DFT results

Ba2Ni3N2 (Aea2, No. 41), (010) surface plane, no spin by DFT-r2SCAN => surface energy 0.65 J/m2
aluminum niobate (AlNbO4) (Pbcn, No. 60) by G0W0 with the Bethe-Salpeter equation (from r2SCAN) (remark: estimated for the indirect exciton, with the direct one at 4.17 eV) => calculated optical gap by G0W0 and the Bethe-Salpeter equation 3.97 eV
Nd2Ni2In (P4/mbm, No. 127), (211) surface plane, no spin by DFT-r2SCAN => surface energy 1.09 J/m2
Ba3GeO5 (I4/mcm, No. 140) by r2SCAN+rVV10, with faces that a learned potential relaxed and DFT didn't => formation energy of a 5 nm particle, from slabs that a learned potential relaxed and DFT didn't -2.686 eV per atom
ordered CaTe0.2S0.8 (I4/mmm, No. 139) by DFT-r2SCAN => bulk modulus 54 GPa
ordered Ge0.5Si0.5S2 (P21/c, No. 14) by DFT-r2SCAN => density 2.28 g/cm³, energy above competing phases -3 meV/atom, cohesive energy 3.98 eV/atom
Na2Ni3O5 (P-1, No. 2) by r2SCAN+U+rVV10 => formation energy -1.32 eV/atom
SrAu2O4 (I41/a, No. 88) by DD-RSH-CAM with spin-orbit coupling => calculated band gap 4.09 eV